Computed values

* gas-phase reaction Si(NEt2)(OMe)3 → Si(NEt2)(OMe)2 + OMe: PBE0-D3(BJ) (remark: not checked against measurements) bond dissociation enthalpy (BDE) at 298 K 480.8 kJ/mol, reaction entropy ΔS_r (298 K, 1 bar) 185 J/(mol K)
* missing O atom with Cl added, near the boundary of amorphous Al2O3 on amorphous In3GaZn2O8, z = 0.4 Å into amorphous Al2O3, with z = 0 at interface 1: r²SCAN (remark: one site in one model; a lower structure may be missing; not checked against measurements) binding energy of Cl relative to a free Cl atom (positive if bound), Fermi level at the VBM of amorphous In3GaZn2O8 1.15 eV, chlorine binding energy (positive when bound, relative to the free atom) for a midgap Fermi level in amorphous In3GaZn2O8 1.74 eV, chlorine binding energy (positive when bound, relative to the free atom) for E_F at the bottom of the conduction band of amorphous In3GaZn2O8 2.33 eV
* pristine monoclinic ZrO2(-111) slab after swapping 10.5 O atoms per nm² for 2 F atoms each, surface unit cell of 1.33 nm²: r2SCAN+rVV10 (remark: a rebuilt layer, which a real surface needn't reach) shift of the vacuum level from the unmodified surface, relative to the potential deep in the slab 2.01 eV
* amorphous In-Zn-O with In:Zn = 1:5, Zn atom (bonded to 4 O; 1.91 Å from the defect) at an O vacancy (charge +2; the missing O was bonded to 4 Zn; nearest metals Zn at 1.9 Å, Zn at 2.0 Å, Zn at 2.1 Å, Zn at 2.5 Å and Zn at 2.9 Å): LAK on r2SCAN geometries (remark: such values missed their lab check; a learned potential made the glass) nuclear quadrupole coupling constant C_Q of ⁶⁷Zn 21.2 MHz
* the reaction Mo(Cp)* + O* → Mo(cyclo[CCHCHCHCH])* + OH* on Mo(111): harmonic transition-state theory on rev-vdW-DF2 (remark: this method missed its lab check on barriers) log10 of the forward rate constant in site⁻¹ s⁻¹ at 200 °C and unit coverages -1.2, log10 of the forward rate constant in site⁻¹ s⁻¹ at 300 °C and unit coverages 1.2, log10 of the forward rate constant in site⁻¹ s⁻¹ at 400 °C and unit coverages 2.9, log10(k_rev/s⁻¹) at 300 °C, per site at unit coverages 8.4
* Co(CH2CHCH2)(CO)2 adsorbed on Co/Si-terminated CoSi(100) precovered with 3.8 CO per nm², 1.56 nm² cell: rev-vdW-DF2 (remark: this method missed its lab check on clean surfaces; an adsorbed state may be short-lived; the clean surface's cell may differ in width) E_ads − E_ads(clean surface), positive if weaker -0.07 eV
* amorphous SiO2 with 4.1 OH per nm², (cyclopentadienyl)tris(dimethylamido)hafnium adsorbed on a full inhibitor layer of 1,2,4-triazole (bound by triazole + OH* → C2H2N3* + H2O; 3.4 per nm²), 1.45 nm² cell, gas at 10 Pa: transition-state theory on rev-vdW-DF2//r2SCAN+rVV10 (remark: not checked against measurements; one patch of a glass that a learned potential made; the slab has a lower form; with estimated vibrations) lg θ_eq for molecular adsorption at 250 °C, with no reactions considered -8.6
* the reaction CH2NH* → CH2N* + H* on Ru(0001): harmonic transition-state theory on rev-vdW-DF2 (remark: this method missed its lab check on barriers) decadic logarithm of the forward rate coefficient in s⁻¹ at 200 °C 6.9, decadic logarithm of the forward rate coefficient in s⁻¹ at 300 °C 8.0, decadic logarithm of the forward rate coefficient in s⁻¹ at 400 °C 8.8, log10(k_rev/s⁻¹) at 300 °C, per site at unit coverages 1.1, log₁₀ of the surface reaction probability per collision from the gas phase at 300 °C 0.0
* gas-phase reaction AlH2(CH3CH(CH3)O) → AlH(CH3CH(CH3)O) + H: a collision-limit estimate on r2SCAN-D4//PBE0-D3(BJ) with Lindemann falloff (remark: not checked against measurements) common logarithm of an upper bound to k in s⁻¹ at 300 °C, N2 bath gas at 100 Pa -13.9
* amorphous oxide with a metal composition of In:Ga:Zn = 3:1:2, O atom (bonded to 3 In; 3.87 Å from the defect) at an O vacancy (charge +2; the missing O was bonded to 3 In and 1 Zn; nearest metals In at 2.4 Å, In at 2.4 Å, In at 2.4 Å, Zn at 2.9 Å and In at 3.2 Å): HSE06 on r2SCAN geometries (remark: such values missed their lab check; a learned potential made the glass) electric quadrupole coupling constant C_Q of the O-17 nucleus 4.31 MHz
* bare Si(100), with buckled dimers (p(2×2)), F atom (in C4F6, which has no bond to the surface; bonded to C; F-C 1.35 Å; one of 4 alike) of reacted octafluorocyclobutane (split into C4F6 (with no bond to the surface) and 2 × F (on Si)), coverage 0.85 per nm²: r2SCAN+rVV10 (remark: other products may be lower) height z (z = 0 at the top heavy atom of the adsorbate-free surface) 4.5 Å
* relaxed (1 1 0) fault (1/2[1 -1 1] APB → R ≈ [0.7 -0.7 0.5]) in the CsCl-type phase of NiAl: PBEsol + Landauer transport (remark: the same calculation in r2SCAN missed its lab check on pure metals' clean boundaries; it slid to another displacement vector as it relaxed) specific resistance 0.344 fΩ m², electron reflection coefficient R (mean) 26.2 %, Landauer conductance per unit area 0.7620 ×10¹⁵ S/m²